Calculated properties

Within r2SCAN with HSE06 band edges, In on La's site in hexagonal La2O3 (space group P-3m1) (remark: r2SCAN misplaces the host's 4f levels; the host's gap may be too narrow) is found to have an E(0/2−) - E_VBM of 3.56 eV and an E_CBM - E(0/2−) of 1.72 eV.
An Al atom (bonded to 5 O at 1.80 to 2.01 Å; 3.2 Å from the defect's centre; 1.8 Å into the amorphous Al2O3 from the interface) at an O vacancy (charge +2; 2.1 Å into the amorphous Al2O3 from the interface) in a stack of amorphous Al2O3 on an amorphous In3GaZn2O8 substrate was studied in HSE06 ΔSCF (remark: atoms' shifts narrowly missed their lab check; one small model of the interface; includes a wider rearrangement of the stack; atoms move off their sites; the frozen core made Al's shifts 12% off in test molecules), where its ΔEB(Al 2p) relative to the same atom in the defect-free system equals 1.09 eV.